DFT results

Ni2Al3 in P-3m1, Ir migration by the vacancy mechanism, on Al's site, paired with a vacancy of Al
functional: RPBE on r²SCAN geometries
remark: not checked against measurements; the host rearranges differently round the pair and the lone vacancy; in the lowest pair an atom of Ni has filled the Al vacancy and left its own site empty
solute-vacancy binding energy (positive if they attract): 0.40 eV